Computed values

| Formula | System | Theory | Remark | ¹¹⁵In Fermi contact hyperfine coupling [MHz] | Smallest-magnitude principal value of the ¹¹⁵In hyperfine tensor [MHz] | Second-strongest principal hyperfine coupling to the indium-115 nucleus [MHz] | Strongest principal hyperfine coupling to the indium-115 nucleus [MHz] |
|---|---|---|---|---|---|---|---|
| amorphous InGaZnO4 of low density (5.53 g/cm³) | In atom (neighbours O at 2.07, 2.13, 2.13, 2.14 and 2.20 Å; nearest metal In at 3.21 Å; 2.72 Å from the defect) at an O vacancy with one H 2.6 Å away (charge 0; as H on metal; the missing O was bonded to 4 In; the metals nearest to the vacant site are In at 2.1 Å, In at 2.2 Å, In at 2.6 Å, In at 2.7 Å and Ga at 3.6 Å) | r2SCAN | not checked against measurements; a learned potential made the glass; this method's Ga and In couplings were 30 to 70% too small in two measured radicals; the isotropic part lacks core polarization; this form is never the stable one in HSE06 | -16.2 | -15.8 | -16.2 | -16.6 |